Calculated properties

CCSD(T)//ωB97X-D3(BJ) gives gaseous SbH2(NEt2) (name: (diethylamido)dihydridoantimony) (remark: not checked against measurements) a vertical ionisation energy (VIE) of 8.11 eV.

TASK on r²SCAN+rVV10 geometries gives the Ru/o-ZrO2/Ru stack in short circuit ((111)-oriented Pca2_1 film, (0001)-oriented metal) (6 cation planes thick, hcp Ru strained to fit the film, abrupt single-domain model, polarization counted from cubic fluorite, with 1 O removed for each outermost cation at its top interface, polarized toward the top interface) (remark: not checked against measurements) a change in electron barrier height at the top interface relative to the stoichiometric interface of -0.81 eV.

RPBE at r²SCAN's lattice gives a defect pair of a Hf-on-Al substitution and a B-on-Al substitution in wurtzite AlN (defect charge +1, C1 point symmetry) a mean separation of the defect's boron atom from 4 neighbouring nitrogen atoms of 1.661 Å.

HSE06-D3(BJ)//r²SCAN+rVV10 predicts that a neutral Sb atom on Si's site in clean Si(001)-2×1, strained by −1.5% in its plane (2.29 nm² cell) (remark: r2SCAN+rVV10 missed its lab check; its electronic state is in doubt; may include the trapping of the dopant's carrier; the reference's carrier lies at the surface, so it depends on that one's depth) has a segregation energy to the 2nd atomic layer from the 9th (negative = energetically favored) of -0.56 eV.

r2SCAN predicts that an In atom (bonded to 6 O; 2.60 Å from the defect) at interstitial H (charge +1; as a hydroxyl; nearest metals In at 2.4 Å, In at 2.6 Å, Ga at 3.0 Å, In at 3.1 Å and In at 3.3 Å) in amorphous phase of In-Ga-Zn-O with 3:2:1 cation stoichiometry (remark: not checked against measurements; a learned potential made the glass; without the cell's charged background, about 0.2 eV higher per unit of positive charge; with the core hole its sign may differ) has an initial-state In 1s core-level shift (CLS) from the mean In binding energy in the defect-free film of 0.05 eV and an In 1s binding energy shift in the initial-state approximation, relative to the same atom without the defect of -0.05 eV.

RPBE predicts that a single Y adatom on bare NiSi(010), in the setting Pnma, whose b is the shortest axis (remark: the same calculation in r2SCAN+rVV10 missed its lab check on barriers; the adatom is metastable, as it's lower once it enters or rearranges the surface; it may sink or react before it hops; probably depends on the cell's size; the thin slab distorts; the surface is metastable, as it has a lower form) has an E_a for hopping along the second-fastest diffusion direction of 1.492 eV.

r2SCAN predicts that rhodium at the Σ13 (431)[-111] symmetric tilt boundary of body-centered cubic Mo (solute at its minimum-energy site, area per solute 1.01 nm²) has a solute-to-nearest-Mo distance for the Rh solute of 2.48 Å, a Q_Bader(Rh solute) of -1.11 e and a Voronoi polyhedral volume of the Rh solute atom of 15.5 Å3.

DD-PBE0 on HSE06 geometries gives Nb on Hf's site next to a vacancy of O in monoclinic HfO2 in P21/c (charge -3, spin 1, on the O site with 3 Hf at a mean 2.08 Å, about C1 symmetry, nucleus: Hf with 6 O at 2.06 to 2.36 Å, 2.87 Å from the atom with the most spin) (remark: hardly checked against measurements for such a metal; the ground state is unsure; the isotropic part lacks core polarization) a ¹⁷⁷Hf Fermi contact hyperfine interaction of -2.74 MHz and a ¹⁷⁷Hf dipolar HFC A_dip (A∥ = A_iso + 2A_dip) of 1.70 MHz.

HSE06 (relaxed in HSE06) predicts that V_OH defect (one H inside an O vacancy) in a-In-Al-Zn-O with In:Al:Zn = 3:1:2 (remark: a learned potential made the glass; not checked against measurements; leaves out levels buried in the valence band; some of its traps are shallow in r2SCAN, and may ionise in a larger cell) has a σ of the occupied KS defect level over sites, charge -1 of 0.21 eV.

r2SCAN predicts that a Ga atom (bonded to 4 O; 2.88 Å from the defect) at an O vacancy with one H 2.7 Å away (charge -1; as H on metal; the missing O was bonded to 1 In and 2 Zn; the metals nearest to the vacant site are Zn at 1.2 Å, Zn at 1.8 Å, In at 2.3 Å, Ga at 2.9 Å and Ga at 2.9 Å) in InGaZnO4 with an amorphous structure (remark: not checked against measurements; a learned potential made the glass; metals trap two of the electrons, and in HSE06 such forms are almost never as stable as charge +1; without the cell's charged background, about 0.2 eV higher per unit of positive charge; with the core hole its sign may differ) has an initial-state Ga 1s core-level shift (CLS) from the mean Ga binding energy in the defect-free film of 0.17 eV and a Ga 1s binding energy shift in the initial-state approximation, relative to the same atom without the defect of 0.16 eV.

HSE06 on r²SCAN+rVV10 geometries predicts that t-HfO2:Sc (P42/nmc) with 12.5% Sc on the cation sublattice and 3.12% charge-compensating V_O on the O sublattice (film constrained in plane to the (001) net of the polar phase, biaxially strained by 0%, own lowest-energy orientation, alloy modeled by one Hf28Sc4O62 SQS) (remark: not checked against measurements; the tetragonal cell is distorted, and is tetragonal only on average) has a calculated bandgap energy (counting any defect levels) of 5.9 eV.

binary-encounter-Bethe (BEB) theory on G0W0 levels//ωB97X-D3(BJ) predicts that gaseous GeEt4 (name: tetraethylgermane) (remark: not checked against measurements) has an electron impact energy at maximum σ_ion of 69 eV.

HSE06 predicts that an In-on-Nb substitution in trigonal LiNbO3 (remark: this charge state isn't settled) has a shortest In–O bond length, q = 0 of 2.06 Å and a magnitude of the In displacement from its lattice site for defect charge 0 of 0.10 Å.

r²SCAN molecular dynamics gives one impact of a neutral 35 eV Ar atom on bare a-Al2O3 surface (normal incidence, impact parameters 0.79 Å to O (0.6 Å deep) and 0.88 Å to Al (1.2 Å deep), slab at 0 K, depth measured from the topmost host atom, positive inward) (remark: one trajectory, not a mean; a learned potential made the glass) a distance from the projectile to the nearest atom at 42.8 fs of 2.32 Å, a distance from the projectile to the nearest atom at 66.4 fs of 2.56 Å, a distance from the projectile to the nearest atom at 109.7 fs of 2.92 Å, a distance from the projectile to the nearest atom at 130.4 fs of 3.13 Å, a distance from the projectile to the nearest atom at 149.7 fs of 3.41 Å and a distance from the projectile to the nearest atom at 191 fs of 3.97 Å.

r²SCAN+rVV10 gives NaCl-type AlN with 4.17% Sr and 4.17% Ge substitution on the cation sublattice (fully relaxed, single Al44Sr2Ge2N48 SQS) a unit-cell volume per cation site of 17.29 Å3.

r²SCAN+rVV10 predicts that Ba-W co-doped m-Hf0.5Zr0.5O2 (P21/c), 3.12 cat% Ba and 3.12 cat% W (fully relaxed, single Hf15Zr15BaWO64 SQS) has an effective coordination number of barium of 6.6, an average bond length l_av of Ba of 2.477 Å, an effective coordination number of hafnium of 6.7, an average bond length l_av of Hf of 2.129 Å, an effective coordination number of zirconium of 6.7 and an average bond length l_av of Zr of 2.142 Å.

G0W0@ωB97X-D3(BJ)//ωB97X-D3(BJ) gives gaseous Co(OAc)2 (name: bis(acetato)cobalt) (remark: not checked against measurements) an E_B of occupied level 7 (numbered from the HOMO, degenerate levels grouped) of 12.1 eV, an E_B of occupied level 8 (numbered from the HOMO, degenerate levels grouped) of 12.7 eV, an E_B of occupied level 9 (numbered from the HOMO, degenerate levels grouped) of 13.1 eV, an E_B of occupied level 10 (numbered from the HOMO, degenerate levels grouped) of 13.4 eV, an E_B of occupied level 11 (numbered from the HOMO, degenerate levels grouped) of 13.5 eV and an E_B of occupied level 12 (numbered from the HOMO, degenerate levels grouped) of 14.1 eV.

r2SCAN gives an O atom (bonded to 1 Ga and 3 Zn; 2.85 Å from the defect) at interstitial H (charge -1; as a hydroxyl; nearest metals Ga at 2.4 Å, Ga at 2.5 Å, Ga at 2.6 Å, Ga at 3.0 Å and In at 3.1 Å) in amorphous phase of In-Ga-Zn-O with 1:4:1 cation stoichiometry (remark: such values missed their lab check; a learned potential made the glass; metals trap two of the electrons, and in HSE06 such forms are almost never as stable as charge +1) an oxygen-17 quadrupolar coupling C_Q of -3.59 MHz and an electric field gradient asymmetry parameter of 0.74.

harmonic transition-state theory on rev-vdW-DF2 gives the reaction H2* → 2 H* on Ru(10-15) precovered with 1.8 chd per nm² (1.69 nm² cell, chd: 1,3-cyclohexadiene) (remark: this method missed its lab check on clean surfaces' barriers) a log10 of the reverse reaction rate per site in s⁻¹ at unit coverages and 300 °C of 7.0 and a base-10 logarithm of the reaction probability per incident gas molecule at 300 °C, if not blocked by the layer of 0.0.

r²SCAN-D4/SMD//B3LYP-D4 predicts that the GeH2(OH)-SGeH3 + H2O2 reaction in water (Ge–S bond oxidation, cluster model of GeS2) (3 further explicit waters, etchant at 1 mol/L, a second alternative to the lowest path found, multistep oxidation) (remark: this method missed its lab check; rough, as a constrained structure stands in for a saddle) has a maximum Gibbs energy rise from the reactants or any minimum to a later transition state at 25 °C of 87.9 kJ/mol.

rev-vdW-DF2 predicts that CH3CH(CH3)NH adsorbed on Al-terminated NiAl(100) has a smallest bond length between N of the adsorbate and Al of the surface of 2.01 Å, a carbon–carbon bond length in the adsorbate of 1.53 Å and an intra-adsorbate C–N bond length of 1.49 Å.

HSE06 predicts that Mg on In's site in bixbyite In2O3 in Ia-3 (on the 24d site with 6 O neighbours at a mean 2.19 Å) (remark: a further charge may be stable; not checked against measurements) has a minimum stable charge state of -1 e.

HSE06//r²SCAN+rVV10 gives the removal of one surface atom as PBr3(g) on Br-covered InP(110) at a coverage of 8.2 Br atoms/nm², starting from the clean surface (cell area 1.47 nm²) (remark: not checked against measurements; a rebuilt layer, which a real surface needn't reach; an upper bound) an energy cost of removal at the easiest site found, with any ligands abstracted from the surface of 3.11 eV.

HSE06 gives a vanadium-on-Zn substitution in tetragonal MgZnSe2 in #115 (ordered phase of the alloy) (remark: this method missed its lab check on levels) a luminescence band width at room temperature for capture of a hole by the defect with charge 0 of 0.38 eV.

PBEsol + harmonic transition-state theory on rescaled r²SCAN geometries and vibrations gives Cl diffusing interstitially in hexagonal VN in #187 (kick-out configuration with Cl in place of N at the energy minimum, transport along the fastest axis [001], HCl/H2 atmosphere with 1 bar of each gas, hypothetical dilute solution with no compound forming) (remark: not checked against measurements; the lowest interstitial has a host atom off its site, which may take a high barrier to reach; in the undisturbed crystal it would dissolve less, bind to vacancies much more strongly and perhaps move faster; the small cell strains the interstitial, raising its energy; the small cell strains the saddle, raising its energy; one saddle of the network is mostly a move of host atoms, with an assumed prefactor; a lower path may have been missed) a log10 P (permeability in atoms/m/s, T = 100 °C) of -175.1, a log10 P (permeability in atoms/m/s, T = 400 °C) of -89.3 and a log10 P (permeability in atoms/m/s, T = 800 °C) of -49.4.

r²SCAN molecular dynamics gives one impact of a neutral 5 eV Cl atom on rearranged form of amorphous Si3N4 with NH2 and NH (incident along the normal, on a line that passes 1.12 Å from N 4.2 Å below the top and 0.41 Å from Si 5.2 Å below the top, slab at 0 K, depths below the host's highest atom, negative above it) (remark: one trajectory, not a mean; a learned potential made the glass) an E_kin,proj(t = 1.3 fs) of 5.55 eV, an E_kin,proj(t = 13.3 fs) of 5.64 eV, an E_kin,proj(t = 25.3 fs) of 5.58 eV, an E_kin,proj(t = 37.3 fs) of 5.45 eV, an E_kin,proj(t = 49.3 fs) of 5.47 eV and an E_kin,proj(t = 61.3 fs) of 4.78 eV.

r2SCAN gives Sb migration by the vacancy mechanism in Ta2AlC in P63/mmc (on Al's site, paired with a vacancy of Al) (remark: not checked against measurements) a vacancy–solute binding energy, positive for attraction of 0.54 eV.

HSE06 on r²SCAN geometries gives an O atom (bonded to 3 Ga; 2.94 Å from the defect) at an O vacancy (charge 0; the missing O was bonded to 3 Ga; nearest metals Ga at 1.6 Å, Ga at 1.7 Å, Ga at 1.8 Å, Ga at 3.2 Å and Ga at 3.4 Å) in amorphous Ga2O3 (remark: such values missed their lab check; a learned potential made the glass) an oxygen-17 quadrupolar coupling C_Q of 5.27 MHz.

r²SCAN molecular dynamics gives the recoil ejection of Si from the surface of Si0.5Ge0.5(100)-p(2×2) (clean, buckled dimers) (kick along the outward normal to the Si atom, which has 3 Si-Ge and 1 Si-Si bonds to the surface and lies 1.55 Å below the highest atom, 1.22 nm² cell at 0 K, one trajectory after a recoil of 9.686 eV) a local moment μ_Si (within atomic spheres, t = 61.34 fs) of 0.33 μB, a local moment μ_Si (within atomic spheres, t = 75.01 fs) of 0.42 μB, a local moment μ_Si (within atomic spheres, t = 94.04 fs) of 0.51 μB and a local moment μ_Si (within atomic spheres, t = 116.33 fs) of 0.55 μB.

harmonic transition-state theory on rev-vdW-DF2 gives BBr3* → BBr2* + Br* on W(110) (remark: this method missed its lab check on barriers; the saddle is mainly another motion than the bond's breaking) a log10 of the reverse reaction rate per site in s⁻¹ at unit coverages and 300 °C of -15.2.

HISS gives near-interfacial V_O (Cl added) in HfSiO4/Si(001) (interface 1 (upper Si(001) against HfSiO4) + 0.4 Å into a-HfSiO4) (remark: one site in one model; a lower structure may be missing; not checked against measurements) a binding energy E_b with respect to a free Cl atom (E_F at the Si VBM, E_b > 0 if bound) of 3.08 eV.

rev-vdW-DF2 predicts that the band of the O-H stretch of hydrogen-bonded OH bonded to Si (one mode per cell) at the reacting site after the step O-H* + Hf(OEt)4 → O-Hf(OEt)3* + EtOH on (101)-oriented alpha-cristobalite SiO2 with 4.9 Q3 Si-OH surface sites per nm² (simulation cell of 1.6 nm²) (remark: the product may have lower forms) has an average length of the stretching bonds of 1.011 Å.